Within PBEsol, monoclinic PbSn₃Ca₂Sr₂Te₈ [C2/m] is found to have an energy of mixing from SrCaSn2Te4 and SrCaPb2Te4 in the P2/m structure of -1.152 meV/atom.
Within PET-OMAD-S (machine-learned potential), SrCaSnPbTe4 [P2/m] is found to have an energy of mixing from SrCaSn2Te4 and SrCaPb2Te4 in the P2/m structure of -2.946 meV/atom.